Calculated properties

With PET-MAD-S 1.6 (machine-learned potential), we obtain for TiMo2Si6(001) surface (C222) (12.9 Å thick film) a γ_surf of 2.01 J m⁻².

Calculations on the (100) surface of CdHgS2 (Pmn21) (4.2 Å film) with HSE06@PBE yield a theoretical smallest valence-to-conduction band gap at the same k-point of 2.783 eV.

Calculations on a Nb_Te center in Ni3TeO6 (R3) (on 1 of 4 sublattice sites) with DFT-PBEsol yield a total spin moment per cell of 6.999 μ_B and a maximum site-projected spin moment of 1.445 μ_B.

With MACE-MPA-0 (machine-learned potential), we obtain for Si7C (P3m1) a mixing enthalpy (reference states: C and Si, both in space group P63/mmc) of 204.7 meV per atom.

With DFT-r2SCAN, we obtain for Co2PdNi2(110) surface (I4mm) (5.3 Å thick film) (remark: doubtful: it includes the strain energy of another functional's geometry) a γ_surf of 2.09 J m⁻².

Calculations on a C_i^{0} center in TaGe2 (P3_212) (27-atom supercell, Ta-rich conditions) with DFT-r2SCAN yield a defect formation enthalpy ΔHf of 3.66 eV.

With DFT-PBE, we obtain for a two-dimensional crystal of NbS2 (P6_3/mmc) (2-layer stack) a WF of 6.18 eV.

With r²SCAN+SOC, we obtain for the (010) surface of PbSiGe2 (Pmn21) (8.5 Å film) an electronic DOS in a window of about ±0.2 eV centered on the Fermi energy of 0.265 states/eV per atom.

Calculations on a v_P^{0} center in ordered AlAs0.5P0.5 (P-4m2) (32-atom supercell, elemental reference states) with DFT-PBE yield a defect formation enthalpy ΔHf of 4.31 eV.

Calculations on ZnSiN2 (R3m) with DFT-PBEsol yield an a of 3.059 Å and a unit-cell parameter c of 15.49 Å.

With rev-vdW-DF2, we obtain for Se substituting for Br in a sheet of Y2C2IBr (1 in 4) (remark: doubtful: it includes the strain energy of another functional's geometry) a substitution energy of 1.13 eV.

With DFT-PBEsol, we obtain for Fe2Co3Ga(110) surface (P4/mmm) (4.0 Å thick film) a WF of 4.87 eV.